ordered Mg$_{0.75}$Cd$_{0.25}$Te (space group No. 215), W$_\text{i}$, an ordered alloy
functional: DD-RSH-CAM
remark: a lower state may be missing; a further charge may be stable; this method missed its lab check
highest stable charge q: 3 e
lowest stable net charge: 0.00 e

α-cristobalite SiO2(101) with 4.9 single silanols per nm², band of the bend of OH bonded to Si (mixed with the Si-O stretch of OH bonded to Si; motion of the slab's own bonds; the higher in wavenumber of 2 such; one mode per cell) at the reacting site before the step O-HfCl3* + O → O-HfOCl2* + Cl (earlier: HfCl4 binds at O-H and loses Cl as HCl), 1.6 nm² cell
functional: rev-vdW-DF2
remark: such values missed their lab check in r2SCAN+rVV10
harmonic frequency: 957 cm⁻¹

Si$_{2}$H$_{6}$ on the CH$_{3}$-modified TaSi$_{2}$(10$\bar{1}$2) slab (silicon termination, initial CH$_{3}$ surface density 7.9 per nm²), 1.53 nm² cell
functional: r2SCAN+rVV10//rev-vdW-DF2
remark: the same calculation in rev-vdW-DF2 missed its lab check on clean surfaces; the surface itself rearranges; an adsorbed state may be short-lived; it may split as it lands; an adsorbate has partly split; the layer has a lower arrangement that the search missed; it binds differently on the clean surface
adsorption energy relative to that on the clean surface (positive = destabilized): 1.30 eV

an extra W atom in hydrogenated amorphous silicon, with 10% H, charge +1, Fermi level at mid-gap, mean over cells' lowest sites
functional: r2SCAN meta-GGA
remark: not checked against measurements; a learned potential made the glass; charge or spin leaves the guest in some cells
solution energy relative to bulk W: 0.50 eV
solution energy referenced to the isolated W atom: -7.42 eV

gallium arsenide, v$_\text{As}$–C$_\text{As}$ center, net spin 0 μB at charge 0 and 1 μB at charge -1, in a metastable form at charge 0
functional: HISS
remark: one charge is never the lowest (negative U); such values missed their lab check
structural relaxation energy of the q = 0 state from the atomic positions of the q = -1 state: 0.43 eV
electron–phonon coupling strength (Huang–Rhys factor) in charge state 0, from the geometry of charge state -1: 33
effective vibrational energy ħΩ of the charge 0 state along the 0/-1 configuration coordinate: 13 meV
structural relaxation energy of the q = -1 state from the atomic positions of the q = 0 state: 0.47 eV
electron–phonon coupling strength (Huang–Rhys factor) in charge state -1, from the geometry of charge state 0: 34
effective vibrational energy ħΩ of the charge -1 state along the 0/-1 configuration coordinate: 14 meV

gas-phase dissociative ionization e⁻ + Si(NMe2)2(OEt) → Si(NMe2)(OEt) + NMe2⁺ (rearranged) + 2 e⁻
functional: B2GP-PLYP-D3(BJ)//ωB97X-D3(BJ)
remark: not checked against measurements
minimum energy thermochemically required for the reaction at 0 K: 7.62 eV

hydrogenation of the surface acac ligand to Hacac* by H$_{2}$O*, leaving OH*, on Ir(100), Hacac: acetylacetone (enol), acac: acetylacetonate
functional: optB88-vdW//rev-vdW-DF2
remark: the same calculation in rev-vdW-DF2 missed its lab check
E$_{a}$ relative to separately adsorbed reactants: 0.59 eV

cubic scandium oxide, v$_\text{O}$–N$_\text{O}$ center, charge +1, C1 symmetry
functional: RPBE at r2SCAN's lattice
minimum N-Sc bond distance at the defect site: 1.989 Å

wurtzite GaN (space group P63mc), B on Ga's site next to Fe on Ga's site, in its lowest form at each charge
functional: HSE06 hybrid DFT
remark: not checked against measurements
formation energy change ΔE$_{form}$ at the VBM for defect charge -1 and a -1.5% hydrostatic change in cell volume: -203 meV
formation energy change ΔE$_{form}$ at the VBM for defect charge -1 and a +1.5% hydrostatic change in cell volume: 192 meV
formation energy at -2% (001) biaxial strain relative to the unstrained crystal, charge state -1, Fermi level at the valence band maximum: -484 meV
formation energy at +2% (001) biaxial strain relative to the unstrained crystal, charge state -1, Fermi level at the valence band maximum: 262 meV
formation enthalpy change of the defect in charge state -1 with uniaxial loading along [100] to -1% strain, preferred orientation, Fermi energy at the valence-band edge: -131 meV
formation enthalpy change of the defect in charge state -1 with uniaxial loading along [100] to +1% strain, preferred orientation, Fermi energy at the valence-band edge: 11 meV

migration of Mo along a Σ3 [1$\bar{1}$0](112) symmetric tilt grain boundary in fcc-Rh
functional: r2SCAN meta-GGA
remark: this method missed its lab check
ΔE$_{sub}$ of Mo relative to the most stable Mo state there: 0.00 eV
E(Mo_Rh + V_Rh pair) − E(most stable Mo state there): 1.46 eV
energy difference between the Mo interstitial or interstitialcy and the most stable state of Mo there: 2.66 eV

O vacancy with added F near the HfO$_{2}$/GaN(0001) interface, 0.8 Å into the amorphous HfO2 from interface 1, the Ga face, (0001), of GaN against HfO2
functional: HSE06 hybrid DFT
remark: one site in one model; shallow levels aren't counted; includes a wider rearrangement of the stack
stable charge state across the GaN band gap: 1 e

beta-Si3N4 (space group P63/m), B on Si's site next to Ge on Si's site, charge 0, spin 1/2, about Cs symmetry, nucleus: Si with 4 N at 1.70 to 1.81 Å, 1.81 Å from the atom with the most spin
functional: HSE06 hybrid DFT
remark: the isotropic part lacks core polarization
²⁹Si a$_{iso}$: 25.5 MHz
anisotropic ²⁹Si hyperfine constant b (A∥ = a + 2b): 0.31 MHz

amorphous InGaZnO4 (cooled at 3 K/ps), In atom (bonded to 5 O; to 6 O without the defect; 1.96 Å from the defect) at an O vacancy with one H 2.9 Å away (charge -1; as H on metal; the missing O was bonded to 3 In; the metals nearest to the vacant site are In at 1.9 Å, In at 1.9 Å, In at 2.0 Å, Zn at 2.9 Å and Ga at 3.5 Å)
functional: LAK on r2SCAN geometries
remark: such values missed their lab check, which had only other elements; a learned potential made the glass; metals trap two of the electrons, and in HSE06 such forms are almost never as stable as charge +1; includes a lasting rearrangement of the glass
C_Q (e²qQ/h) of ¹¹⁵In: -136 MHz

Ni monomer on Au(111)
functional: RPBE
remark: the same calculation in r2SCAN+rVV10 missed its lab check on metal adatoms
ΔE$_{ads}$ from the free atom (negative = exothermic): -2.512 eV

wurtzite-type AlN with indium substituted on 16.7% and lanthanum on 16.7% of the cation sites, stress-free, one quasi-random Al32In8La8N48 cell, uniform polarization reversal through the layered hexagonal structure
functional: r2SCAN+rVV10
remark: this method missed its lab check; real films switch at far lower fields
E$_{c}$,int from the path's maximum slope, forward direction: 33.2 MV/cm
intrinsic E$_{c}$ from the steepest slope of the path (backward): 37.7 MV/cm

monoclinic hafnium oxide, H$_\text{i}$–Ta$_\text{Hf}$ center, net spin 1 μB at charge +1 and 0 μB at charge 0, in a metastable form at charge +1
functional: HSE06 hybrid DFT
remark: one charge is never the lowest (negative U)
offset ΔQ of the potential energy curve minima for charge states +1 and 0: 5.25 amu^½ Å
maximum atomic displacement between charge states +1 and 0: 1.05 Å

AlSc (space group No. 221), Ca$_\text{Sc}$
functional: optB86b-vdW on r2SCAN geometries
remark: not checked against measurements
solution energy of Ca relative to bulk Ca and bulk Sc: 0.73 eV

Mg_5/Ge(100)-p(2×2), clean, asymmetric dimers, lowest form found, unreacted with the surface
functional: rev-vdW-DF2
remark: the same calculation in r2SCAN+rVV10 missed its lab check; an atom lies within the surface; may include a change of the surface itself; a larger cell may hold a lower, longer shape; the flat form isn't level
single-atom removal energy, referenced to an isolated adatom on the surface: 0.35 eV

single Ga atom on free-standing monolayer 1H-MoSe$_{2}$ with a single Mo vacancy
functional: r2SCAN+rVV10
remark: this method missed its lab check
adsorption energy at the most stable site, relative to the isolated atom (positive = bound): 5.25 eV
lowest-energy-site energy with respect to bulk gallium: -2.22 eV
lowest-energy-site energy with respect to an adatom on the pristine monolayer: -4.01 eV

vacancy-compensated Ca-doped Pca2₁ ZrO$_{2}$, Ca on 6.25% of cation sites and vacancies on 3.12% of O sites, (001) film at 0% biaxial strain, one quasi-random Zr30Ca2O62 cell, single domain, axis 1 the long one and 3 along the polarization as counted from fluorite
functional: r2SCAN meta-GGA
remark: not checked against measurements; the polar phase is strongly distorted
effective piezoelectric coefficient d$_{33}$,f of a clamped film along the film normal: 0.45 pm/V

reaction [MoO(OH)$_{4}$]⁻(aq) + HF(aq) ⇌ [MoOF(OH)$_{3}$(H$_{2}$O)]⁻(aq)
functional: r2SCAN-D4/SMD//B3LYP-D4 with 12 explicit outer waters
remark: not checked against measurements, and ωB97M-V/SMD's mean absolute error on binding constants is 2.5 log units
logarithmic equilibrium constant log K at 25 °C: 2.0

β-ZrF$_{4}$(100) with one additional formula unit of ZrF$_{4}$, reaction Zr(NH2)2* + 2 F* → ZrF2(NH2)2(g) at the added Zr atom (originally bonded to 6 F), 1.54 nm² cell
functional: rev-vdW-DF2//r2SCAN+rVV10
remark: not checked against measurements; a state may be metastable
E$_{des}$ of the etch product: 2.38 eV

interstitial O at the Σ5 (210)[001] symmetric tilt grain boundary in diamond-cubic Si, charge 0, one solute atom per 0.99 nm²
functional: DFT (PBEsol)
remark: not checked against measurements
E$_{seg}$ at the most stable segregation site, relative to an interstitial site in bulk Si (negative if bound): -0.73 eV

abstraction reaction CH$_{3}$ + Cu(Me-amd) → CH$_{4}$ + Cu(CH$_{3}$NC(CH$_{2}$)NCH$_{3}$) (gas phase), Me-amd: N,N'-dimethylacetamidinate
functional: r2SCAN-D4//ωB97X-D3(BJ)
remark: the same calculation in ωB97M-V missed its lab check on transition metals' reaction enthalpies
heat of reaction ΔH at 298 K: -41.8 kJ/mol

amorphous In-Ga-Zn-O (In:Ga:Zn = 10:1:1), In atom (bonded to 5 O at 2.06 to 2.28 Å), defect-free, quenched sample 6
functional: HSE06 on r2SCAN geometries
remark: such values missed their lab check, which had only other elements; a learned potential made the glass
C_Q (e²qQ/h) of ¹¹⁵In: 182 MHz

Si-Si oxidation in Si(SiH$_{3}$)$_{3}$-SiH$_{3}$ (Si cluster model) by aqueous H$_{2}$O$_{2}$ + HF, 3 further explicit waters, etchant at 1 mol/L, its parts already together, multistep oxidation
functional: r2SCAN-D4/SMD//B3LYP-D4
remark: this method missed its lab check
free energy of the product complex with respect to the isolated reactants at 25 °C: -431.1 kJ/mol

rhombohedral perovskite lanthanum aluminate, Ca$_\text{La}$, net spin 2 μB at charge +1 and 1 μB at charge 0
functional: DD-r2SCAN
offset ΔQ of the potential energy curve minima for charge states +1 and 0: 2.52 amu^½ Å
maximum atomic displacement between charge states +1 and 0: 0.18 Å

aluminum nitride, S$_\text{N}$–Li$_\text{Al}$ center, charge +1, spin 1, about Cs symmetry, nucleus: Al with 4 N at 1.87 to 1.89 Å, 1.89 Å from the atom with the most spin, mean of 4 alike
functional: HSE06 hybrid DFT
remark: the isotropic part lacks core polarization
a$_{iso}$(²⁷Al): -14.0 MHz
²⁷Al anisotropic hyperfine constant b (A∥ = a + 2b): 0.43 MHz

an O vacancy holding one H in amorphous In-La oxide (In:La = 5:1), charge +1, with H bonded to In at 1.80 Å, In at 2.11 Å, In at 2.26 Å, and 2.48 Å from the nearest O
functional: r2SCAN meta-GGA
remark: a learned potential made the glass; this method's wavenumbers just missed their lab check
maximum harmonic vibrational wavenumber of H: 1600 cm⁻¹
Bader atomic charge of H: -0.47 e

SiH3SiHSiH3 adsorbed on Ni/Si-terminated NiSi(111) precovered with 1.9 (EtCp) per nm², 1.54 nm² cell
functional: rev-vdW-DF2
remark: this method missed its lab check on clean surfaces; the clean surface's cell may differ in width
adsorption energy relative to that on the clean surface (positive = destabilized): -0.02 eV

H-precovered Si$_{0.75}$Ge$_{0.25}$(001)-(2×1), reaction site excepted, reaction Ge2H6(g) → GeH3* + GeH3* (dissociative adsorption) at the two atoms of one dimer (bare Si and bare Si), 2.41 nm² cell
functional: r2SCAN+rVV10
remark: not checked against measurements; one random arrangement of the alloy
precursor-state adsorption energy before reaction (negative = bound): -0.51 eV
ΔE$_{rxn}$ from the separated reactants to the product, at the most favourable site found: -2.67 eV

amorphous Ga-Zn oxide (Ga:Zn = 1:5), O atom (bonded to 3 Zn at 1.87 to 1.93 Å), defect-free, quenched sample 5
functional: HSE06 on r2SCAN geometries
remark: such values missed their lab check; a learned potential made the glass
NQCC C_Q for ¹⁷O: 2.92 MHz